First-principles data

Task: estimate the HISS result for the barium-hydrogen pair (Ba(Hf)–H(i)) in monoclinic HfO2 (P2_1/c, no. 14) (total spin moment of 0 μB in the +1 charge state and 1 μB in the 0 charge state) (remark: a lower electronic state was found; one charge is never the lowest (negative U); such values missed their lab check).
Answer: vertical emission energy if radiative (electron capture at charge +1) 0.09 eV